First-principles data

CsZnUTe3 [Cmcm] was studied in r2SCAN+rVV10, where its electron effective mass along a equals 0.17 mₑ, its electron effective mass along c equals 1.2 mₑ and its effective mass of electrons along the crystallographic b axis equals 5.3 mₑ.